Computed values

compound  symmetry  case  functional  remark  result
RbNaGeAs2  Ima2  on the lattice of KNaGeAs2  DFT (PBE)  -  mean distance to the nearest neighbour 2.787 Å; mean distance from the Rb site to its 8 nearest neighbours 3.417 Å
CuZn₃Sn₂  Pmm2  under biaxial strain of +1.5% in the (100) plane, other dimensions fixed  DFT (PBEsol)  -  mean distance to the nearest neighbour 2.601 Å; shortest distance from Cu to its first shell of neighbours 2.445 Å; longest distance from Cu to its first shell of neighbours 2.903 Å
TiCrAlC  P3̄m1  under biaxial strain of +2% in the (0001) plane, other dimensions fixed  DFT (PBE)  -  mean distance to the nearest neighbour 2.216 Å; shortest distance from Cr to its first shell of neighbours 2.011 Å; longest distance from Cr to its first shell of neighbours 2.011 Å
Mo₄S₆TeSe  -  isolated sheet, both in-plane lattice constants changed by -1.5%  DFT (PBEsol)  -  mean distance to the nearest neighbour 2.416 Å; height between the outermost atoms 3.527 Å; shortest distance from S to its first shell of neighbours 2.377 Å; longest distance from S to its first shell of neighbours 2.394 Å
Ge3C  P3m1  +2.4% biaxial strain in the (10-10) plane, other dimensions held  DFT (PBEsol)  -  mean distance to the nearest neighbour 2.163 Å; shortest distance from C to its first shell of neighbours 2.009 Å; longest distance from C to its first shell of neighbours 2.206 Å
β-Ge₃N₄  P6₃/m  under biaxial strain of +1% in the (0001) plane, other dimensions fixed  DFT (PBEsol)  -  mean distance to the nearest neighbour 1.848 Å; shortest distance from Ge to its first shell of neighbours 1.848 Å; longest distance from Ge to its first shell of neighbours 1.863 Å
Ca₂H₃PO₆  P6̄2m  +3.6% uniaxial deformation along [0001], cell otherwise fixed  r2SCAN meta-GGA  -  mean distance to the nearest neighbour 1.402 Å; shortest distance from P to its first shell of neighbours 1.476 Å; longest distance from P to its first shell of neighbours 1.476 Å
ScAlN2  Cm  on the lattice of GaAlN2  DFT (PBE)  -  mean distance to the nearest neighbour 1.893 Å; mean distance from the Sc site to its 4 nearest neighbours 2.011 Å
Ir₃Pb₂Se₂  R3̄m  -  r2SCAN meta-GGA  doubtful  mean distance to the nearest neighbour 2.586 Å; lattice constant c 14.81 Å
Ta₂W₂S₅Se₃  Cm  under biaxial strain of +4.5% in the (100) plane, other dimensions fixed  PBE+D3(BJ)  -  mean distance to the nearest neighbour 2.484 Å; shortest distance from Ta to its first shell of neighbours 2.479 Å; longest distance from Ta to its first shell of neighbours 2.644 Å
V2S3Te  P3m1  on the lattice of Mo2S3Te  PBE+D3(BJ)  -  mean distance to the nearest neighbour 2.406 Å; mean distance from the V site to its 6 nearest neighbours 2.439 Å
calcite-type ZnCO₃  -  under biaxial strain of +2.25% in the (0001) plane, other dimensions fixed  DFT (PBEsol)  -  mean distance to the nearest neighbour 1.469 Å; shortest distance from Zn to its first shell of neighbours 2.148 Å; longest distance from Zn to its first shell of neighbours 2.148 Å
NiTiCl6  R3  +3% biaxial strain in the (0001) plane, other dimensions held  rev-vdW-DF2  -  mean distance to the nearest neighbour 2.366 Å; shortest distance from Ti to its first shell of neighbours 2.361 Å; longest distance from Ti to its first shell of neighbours 2.363 Å
HfZr₂N₃  P3̄m1  +1% uniaxial deformation along [112̄0], cell otherwise fixed  r2SCAN meta-GGA  -  mean distance to the nearest neighbour 2.275 Å; shortest distance from N to its first shell of neighbours 2.259 Å; longest distance from N to its first shell of neighbours 2.313 Å
ScGe₂GaTe₅  P3m1  under biaxial strain of +2% in the (0001) plane, other dimensions fixed  rVV10  -  mean distance to the nearest neighbour 2.895 Å; shortest distance from Sc to its first shell of neighbours 2.941 Å; longest distance from Sc to its first shell of neighbours 3.006 Å
FeSe  -  isolated sheet, both in-plane lattice constants changed by -1.5%  DFT (PBE)  doubtful  mean distance to the nearest neighbour 2.300 Å; height between the outermost atoms 2.835 Å; shortest distance from Fe to its first shell of neighbours 2.300 Å; longest distance from Fe to its first shell of neighbours 2.562 Å
CsCNS  Pnma  +1.2% shear deformation between [010] and [001]  DFT (PBEsol)  -  mean distance to the nearest neighbour 1.785 Å; shortest distance from C to its first shell of neighbours 1.192 Å; longest distance from C to its first shell of neighbours 1.192 Å
MgZnGa₄O₈  F4̄3m  under biaxial strain of +2.4% in the (110) plane, other dimensions fixed  DFT (PBE)  -  mean distance to the nearest neighbour 2.036 Å; shortest distance from Mg to its first shell of neighbours 2.025 Å; longest distance from Mg to its first shell of neighbours 2.045 Å
InSc₂GaN₄  I4̄m2  +4.5% shear deformation between [100] and [001]  DFT (PBE)  -  mean distance to the nearest neighbour 2.167 Å; shortest distance from In to its first shell of neighbours 2.265 Å; longest distance from In to its first shell of neighbours 2.309 Å
LiRhPtBi  F4̄3m  in the unit cell of LiRhCuBi  DFT (PBEsol)  -  mean distance to the nearest neighbour 2.738 Å; mean distance from the Pt site to its 8 nearest neighbours 2.738 Å
MgMoO₄  I4₁/amd  in the unit cell of MgCrO₄  DFT (PBEsol)  -  mean distance to the nearest neighbour 1.787 Å; mean distance from the Mo site to its 4 nearest neighbours 1.749 Å
CuSn₃O₄  -  isolated sheet  r2SCAN meta-GGA  -  mean distance to the nearest neighbour 2.054 Å; height between the outermost atoms 2.421 Å; lattice constant a 3.908 Å; lattice constant b 7.301 Å; mean distance from the Cu site to its 4 nearest neighbours 1.930 Å
Pt₇NiGe₂Si₆  Pm  +1.6% uniaxial deformation along [100], cell otherwise fixed  DFT-LDA  -  mean distance to the nearest neighbour 2.398 Å; shortest distance from Ni to its first shell of neighbours 2.350 Å; longest distance from Ni to its first shell of neighbours 2.879 Å
Ca₂SnO₄  Pbam  -1.5% uniaxial deformation along [001], cell otherwise fixed  DFT (PBE)  -  mean distance to the nearest neighbour 2.172 Å; shortest distance from Sn to its first shell of neighbours 2.056 Å; longest distance from Sn to its first shell of neighbours 2.156 Å